Task: estimate the r2SCAN+rVV10 result for GaSb(110) (F4̄3m) with a NaF(100) (Fm3̄m) overlayer.
Answer: work of separation per unit area 0.161 J/m^2, shortest film–substrate distance 3.21 Å and interfacial dipole -0.116 eV

Task: estimate the r2SCAN with HSE06 band edges result for NiSi on Si(110) (remark: this method failed a lab check: a barrier's change on adding atoms).
Answer: barrier height ΦBn 0.502 eV and barrier height ΦBp 0.617 eV
Measurements on NiSi on Si find a Schottky barrier for electrons of 0.65 eV (n-type Si, approximate value) and a Schottky barrier for holes of 0.45 eV (p-type).

Q: What does r2SCAN give for CdY on amorphous HfSiO4 (remark: a learned potential made the glass)?
A: The work function of the metal surface exposed by separating the interface is 2.90 eV and the ideal work of separation with unrelaxed surfaces is 2.27 J/m^2.

Task: estimate the r2SCAN+rVV10 with HSE06 band edges result for I4/mmm SrGa4(112) on P4mm BaTiO3(100) (remark: this method failed a lab check: a barrier's change between two metals on one substrate).
Answer: barrier height ΦBn 0.106 eV and barrier height ΦBp 3.18 eV

Q: What does r2SCAN+rVV10 give for Rh(001) on InTaO₄(010)?
A: The interfacial separation is 1.97 Å.

Task: estimate the r2SCAN+rVV10 result for TiSi(210) (Pnma) with a NbB(010) (Cmcm) overlayer.
Answer: work of separation per unit area 3.82 J/m^2, shortest film–substrate distance 2.30 Å and work function of the film minus that of the substrate -0.564 eV

Q: What does r2SCAN+rVV10 with HSE06 band edges give for P-3m1 BaMg2As2(10-11) on R-3m Ba3P2O8(01-15)?
A: The VBO (film relative to the substrate) is 3.73 eV and the CBO (film relative to the substrate) is -1.75 eV.

Task: estimate the r2SCAN+rVV10 result for Pt₂Si₃(0001) (P6₃/mmc) with a NiSi₂(111) (Fm3̄m) overlayer.
Answer: work of separation per unit area 2.90 J/m^2, shortest film–substrate distance 2.57 Å and work function of the film minus that of the substrate 0.408 eV

Q: What does r2SCAN+rVV10 give for a (110) slab of AlZn₂CuSe₄ (space group I4̄2m, No. 121)?
A: The γ_surf is 0.6 J/m^2.

Q: What does r2SCAN give for Ru2Si (space group Pnma)?
A: The shear modulus of elasticity is 111 GPa and the modulus of elasticity in tension is 293 GPa.

Task: estimate the r2SCAN+rVV10 with HSE06 band edges result for the CuBS₂(110) (I4̄2d)/MoS₂(0001) (P6₃/mmc) heterojunction.
Answer: VBO (film relative to the substrate) -0.367 eV and CBO (film relative to the substrate) 0.923 eV

Task: estimate the r2SCAN+rVV10 result for MoTe₂(0001) (P6₃/mmc) with a Cu₂CdSnTe₄(101) (I4̄2m) overlayer.
Answer: work of separation per unit area 0.250 J/m^2, shortest film–substrate distance 3.67 Å and interfacial dipole 0.402 eV

Task: estimate the r2SCAN+rVV10 result for Mg₂SiO₄(100) (Pnma) with a CuInO₂(011̄2) (R3̄m) overlayer.
Answer: work of separation per unit area 1.29 J/m^2, shortest film–substrate distance 1.91 Å and interfacial dipole 1.21 eV

Q: What does r2SCAN give for Ta-doped Ag at 450 K?
A: The Gibbs free energy of grain boundary segregation is -0.137 eV, the segregation energy at the most favourable site is -0.176 eV and the solute misfit volume is 0.152 Å^3.

Q: What does r2SCAN give for a NbRe gate electrode on a-ZrO₂ (remark: a learned potential made the glass; this method failed a lab check: effective work function on HfO₂)?
A: The effective work function is 3.96 eV.

Task: estimate the r2SCAN result for AlTh₂ (space group I4/mcm, No. 140).
Answer: formation energy per atom -0.3 eV atom⁻¹

Q: What does r2SCAN+rVV10 give for AgMg(110) on baddeleyite-type HfO₂(1̄11) (remark: this method failed a lab check: a work of adhesion's change between two substrates)?
A: The interface separation energy is 0.920 J/m^2, the effective work of adhesion min(W_sep, 2γ_metal) is 0.915 J/m^2 and the contact angle is 99.2 °.

Task: estimate the r2SCAN+rVV10 result for Ba(110) on W-ended WC(0001) (tungsten carbide structure).
Answer: interface separation energy 1.94 J/m^2, effective work of adhesion min(W_sep, 2γ_metal) 0.798 J/m^2, contact angle 0 ° and interfacial separation 3.06 Å

Q: What does HSE06 with r2SCAN's spin-orbit shift give for the 2D heterostructure SnSe₂/MoSe₂?
A: The calculated band gap of the bottom layer is 1.79 eV and the calculated band gap of the top layer is 1.45 eV.

Q: What does r2SCAN+rVV10 give for Sb₂AsS₂(201̄) (C2/m) with a ScS(100) (Fm3̄m) overlayer (remark: this method failed a lab check: work of separation)?
A: The work of separation per unit area is 0.521 J/m^2.

Task: estimate the r2SCAN+rVV10 result for a bilayer of PbO.
Answer: separation energy per unit area 0.342 J/m^2, ks 43.1 GPa/nm and vertical gap between the layers' outermost atomic centres 2.70 Å

Q: What does HSE06 + SOC give for In0.1875Al0.75Ga0.0625As/GaAs0.8125Sb0.1875 on GaAs(001)?
A: The CBO (second layer relative to the first layer) is -0.172 eV, the VBO (first layer relative to the second layer) is -0.679 eV, the calculated band gap of the first layer is 1.84 eV and the calculated band gap of the second layer is 0.989 eV.

Task: estimate the r2SCAN+rVV10 result for ZnS(110) (F4̄3m) with a Tm₂O₃(110) (Ia3̄) overlayer.
Answer: work of separation per unit area 1.49 J/m^2, shortest film–substrate distance 1.94 Å and interfacial dipole -2.43 eV

Task: estimate the r2SCAN+rVV10 result for P63/mmc Hf2S(0001) on P63/mmc Ru(10-10).
Answer: work of separation per unit area 5.51 J/m^2, shortest film–substrate distance 2.42 Å and work function of the film minus that of the substrate -0.455 eV